According to PET-MAD-S 1.6 (machine-learned potential), the (10-10) surface of LiRhSe2 (P-3m1) (6.5 Å film) has a surface energy of 0.7 J/m2. According to MACE-MPA-0 (machine-learned potential), CrRh2 (010) (Cmcm) (d_slab = 13.7 Å) has a surface energy of 2.3 J/m2. At the PET-OMat-S (machine-learned potential) level, the (010) surface of ZrTi4Ir (C2/m) (4.5 Å film) shows a surface energy of 1.6 J/m2. At the HISS level, the (100) surface of PtPdZn4 (C2/m) (12.2 Å film) (remark: doubtful: it includes the strain energy of another functional's geometry) shows a surface energy of 1.0 J/m2. At the vdW-DF-cx level, WRh3Al2 (101) (P4/mmm) (d_slab = 11.0 Å) (remark: doubtful: it includes the strain energy of another functional's geometry) shows a surface energy of 3.0 J/m2. At the DFT (LDA) level, Ti3MoC3N (11-20) (R3m) (d_slab = 4.5 Å) (remark: doubtful: it includes the strain energy of another functional's geometry) shows a surface energy of 3.7 J/m2. According to PET-OMAD-S (machine-learned potential), Y8Al (110) (I4/mmm) (d_slab = 7.4 Å) has a surface energy of 0.9 J/m2. At the hybrid DFT (HSE06) level, the (100) surface of Ni3B (Cmcm) (5.4 Å film) (remark: doubtful: it includes the strain energy of another functional's geometry) shows a surface energy of 2.6 J/m2. At the DFT (PBEsol) level, HgSb2 (110) (I41/amd) (d_slab = 6.2 Å) shows a surface energy of 0.6 J/m2. At the PBEsol+SOC level, MgCoAs (110) (Pnma) (d_slab = 5.0 Å) (remark: doubtful: it includes the strain energy of another functional's geometry) shows a surface energy of 1.5 J/m2. At the r2SCAN+rVV10 level, the (010) surface of double perovskite Ca2FeOsO6 (P21/c) (8.3 Å film) (remark: doubtful: it includes the strain energy of another functional's geometry) shows a surface energy of 1.7 J/m2. At the DFT (PBEsol) level, InGaNAs (010) (Cm) (d_slab = 7.4 Å) shows a surface energy of 0.3 J/m2. At the DFT (r2SCAN) level, Sc2PdCu (110) (P4/mmm) (d_slab = 9.2 Å) shows a surface energy of 1.3 J/m2. At the SevenNet-l3i5 (machine-learned potential) level, RhPd8 (110) (I4/mmm) (d_slab = 11.6 Å) shows a surface energy of 1.1 J/m2. According to hybrid DFT (HSE06), MgHg2ZnTe4 (11-20) (R3m) (d_slab = 6.8 Å) has a surface energy of 0.2 J/m2. At the DFT (PBEsol) level, RbScGeCl6 (11-20) (P312) (d_slab = 6.7 Å) shows a surface energy of 0.1 J/m2. According to PET-OMat-S (machine-learned potential), HfVAu4 (110) (P4/mmm) (d_slab = 7.4 Å) has a surface energy of 1.2 J/m2. At the HISS level, the (100) surface of CrRh8 (I4/mmm) (8.0 Å film) (remark: doubtful: it includes the strain energy of another functional's geometry) shows a surface energy of 2.6 J/m2. According to hybrid DFT (HSE06), MnAu4Ag (101) (P4/mmm) (d_slab = 12.5 Å) (remark: not the ground state; doubtful: it includes the strain energy of another functional's geometry) has a surface energy of 1.1 J/m2. At the SevenNet-l3i5 (machine-learned potential) level, Ca2AsH (100) (P4/nmm) (d_slab = 8.7 Å) shows a surface energy of 0.5 J/m2. According to SevenNet-0 (machine-learned potential), MnPd4Al5 (110) (P4/mmm) (d_slab = 8.5 Å) has a surface energy of 1.2 J/m2. According to DFT (LDA), RhPt8Pd2 (100) (C2/m) (d_slab = 6.8 Å) (remark: doubtful: it includes the strain energy of another functional's geometry) has a surface energy of 2.4 J/m2. According to DFT (PBEsol), PdTi2Ge2 (100) (P4/mbm) (d_slab = 6.4 Å) has a surface energy of 1.9 J/m2. At the r2SCAN+SOC level, the (11-20) surface of VMo2C2 (R-3m) (10.3 Å film) (remark: doubtful: it includes the strain energy of another functional's geometry) shows a surface energy of 3.0 J/m2. At the SOGGA level, the (001) surface of Po (Pm-3m) (9.9 Å film) (remark: doubtful: it includes the strain energy of another functional's geometry) shows a surface energy of 0.2 J/m2. At the MACE-MPA-0 (machine-learned potential) level, CuSbTe (001) (Pnma) (d_slab = 9.0 Å) shows a surface energy of 0.6 J/m2. According to PET-OMAD-S (machine-learned potential), potassium cyanide (001) (Pmmn) (d_slab = 5.3 Å) has a surface energy of 0.3 J/m2. According to hybrid DFT (HSE06), TiTa (100) (Cmmm) (d_slab = 9.3 Å) (remark: doubtful: it includes the strain energy of another functional's geometry) has a surface energy of 2.2 J/m2. At the DFT (PBEsol) level, RhAgTe4 (100) (P2/m) (d_slab = 15.4 Å) shows a surface energy of 0.3 J/m2. At the DFT (PBEsol) level, RuNiCuAl2 (110) (I4mm) (d_slab = 4.2 Å) shows a surface energy of 2.1 J/m2. According to DFT (r2SCAN), ZrCuGa (110) (F-43m) (d_slab = 8.4 Å) has a surface energy of 2.1 J/m2. At the r2SCAN+SOC level, InAl3PAs3 (11-20) (R3m) (d_slab = 4.1 Å) (remark: doubtful: it includes the strain energy of another functional's geometry) shows a surface energy of 0.7 J/m2.